Q: What does HSE06 hybrid DFT give for K2PtSe2 (No. 36)?
A: The theoretical smallest direct gap is 2.547 eV.

Q: What does PET-OMat-S (machine-learned potential) give for Pt3GeSi2 (No. 8)?
A: The bulk modulus is 125 GPa.

Task: estimate the AM05 result for CuS (No. 186) (biaxial ε∥ = -1.2%, (0001) plane).
Answer: density of states within about 0.4 eV of the Fermi level 0.765 states/eV per atom

Q: What does r2SCAN+rVV10 give for Sc4S3 (No. 166)?
A: The density of states within about 0.2 eV of the Fermi level is 0.547 states/eV per atom.

Q: What does HSE12s give for Nb2W3Al (R-3m)?
A: The density of states within about 0.2 eV of the Fermi level is 0.454 states/eV per atom.

Q: What does r2SCAN meta-GGA give for Ba4Pt2ZnCuSb4 (No. 44)?
A: The density of states within about 0.4 eV of the Fermi level is 0.206 states/eV per atom and the highest zone-centre vibration of the computed cell is 181.1 cm⁻¹.

Task: estimate the DFT (PBEsol) result for Sr2LaAgF8 (No. 139).
Answer: lowest optical phonon at the zone centre (negative if imaginary) 71.36 cm⁻¹, mean electronic relative permittivity 2.539, long-wavelength refractive index (mean over directions) 1.593 and birefringence (extraordinary less ordinary index) -0.007

Task: estimate the DFT (PBEsol) result for Sn3S2BrCl (No. 8) (remark: doubtful).
Answer: lattice constant c 7.790 Å and β of the conventional cell 101.0 °